DFT results

amorphous In-Ga-Zn oxide (In:Ga:Zn = 2:1:3), Zn atom (neighbours O at 1.97, 1.97, 1.98 and 2.11 Å; nearest metal Ga at 2.95 Å), defect-free, quenched sample 3 by HSE06 ΔSCF on r2SCAN geometries (remark: not checked against measurements; a learned potential made the glass) -> Zn 2p BE shift vs. mean Zn BE of the defect-free film -0.06 eV
initially bare ZrN(100), after adsorbing 14.3 O per nm², removal of one surface atom as NO(g), 0.84 nm² cell by RPBE//r2SCAN+rVV10 (remark: not checked against measurements; a rebuilt layer, which a real surface needn't reach; an upper bound; the slab may be too thin) -> removal energy at the easiest site found, with any ligands taken from the surface 5.04 eV
CHCHC(ads) → CHC(ads) + CH(ads) on Ir(100) by harmonic transition-state theory on optB88-vdW//rev-vdW-DF2 (remark: the same calculation in rev-vdW-DF2 missed its lab check on barriers) -> log10 kf(200 °C) in s⁻¹ 2.7, log10 kf(300 °C) in s⁻¹ 4.5, log10 kf(400 °C) in s⁻¹ 5.8, log10 of the site-normalized backward rate constant in s⁻¹ at unit coverages, 300 °C -2.6
amorphous InGaO_x (In/Ga = 1/2), Ga atom (neighbours O at 1.79, 1.83, 1.86 and 1.90 Å; nearest metal Ga at 2.92 Å; 2.4 Å from the defect) at interstitial H (charge +1; as a hydroxyl; nearest metals Ga at 2.4 Å, Ga at 2.4 Å, Ga at 3.0 Å, Ga at 3.1 Å and In at 3.4 Å) by r²SCAN (remark: not checked against measurements; a learned potential made the glass; without the cell's charged background, about 0.2 eV higher per unit of positive charge; with the core hole its sign may differ) -> initial-state contribution to the Ga 1s binding energy shift from the average over Ga atoms in the defect-free film 0.49 eV, Ga 1s BE shift (initial state only, same atom, defective minus pristine) 0.76 eV